Q: What does DFT-LDA give for Mo6GaAs (space group Pm-3)?
A: The D(E) averaged from about 0.2 eV below to about 0.2 eV above EF is 0.470 states/eV per atom.

Task: estimate the DFT-LDA result for Cs4P2S5 (space group Cm).
Answer: calculated lowest direct bandgap 2.078 eV

Q: What does DFT (PBE) give for HfTiO4 (hafnium titanate) (space group Pmmn)?
A: The calculated lowest direct bandgap is 2.264 eV.

Q: What does DFT (PBE) give for Fe3HgNi4 (space group Pmmm) (+1.6% isotropic strain within the (001) plane)?
A: The D(E) averaged from about 0.2 eV below to about 0.2 eV above EF is 0.806 states/eV per atom, the electron spin polarization in an energy window around EF is -56.36 %, the largest on-site spin moment is 2.809 μ_B, the energy relative to the unstrained structure is 2.939 meV/atom and the mean in-plane stress σ∥ (positive = tensile) is 2.434 GPa.

Task: estimate the PBE+U result for NaMnO2 (sodium manganese dioxide) (space group C2/m) (with the lattice vectors of NaNiO2).
Answer: magnetization M 1.00 μB/atom

Q: What does revPBE+D3(BJ) give for Cl6CsGe2Rb (space group Pm) (+0.8% axial strain in the [100] direction) (remark: doubtful)?
A: The hole conductivity effective mass (directional harmonic mean) is 2.304 m₀.

Task: estimate the DFT (PBE) result for ScMn6GaGe5 (space group P-6m2).
Answer: largest on-site spin moment 2.030 μ_B

Task: estimate the DFT (PBEsol) result for GaAlAs2 (space group P3m1).
Answer: elastic stiffness c33 151.7 GPa, elastic stiffness c44 32.28 GPa, polycrystalline Poisson's ratio ν (Hill average) 0.264, theoretical Vickers hardness (Hv, empirical model) 6.045 GPa, polycrystalline longitudinal sound velocity 5.270 km s⁻¹ and shear sound speed (polycrystalline) 2.984 km s⁻¹